First-principles data

r²SCAN run on LiHfPdIn (F-43m, #216) finished: me* = 0.82 m₀
r²SCAN run on BaHgF4 (C2/c, #15) finished: me* = 0.68 m₀
r²SCAN run on sulvanite Cu3NbS4 (P-43m) finished: me* = 1.30 m₀
r²SCAN run on TlPd2S3 (P-3m1) finished: me* = 0.48 m₀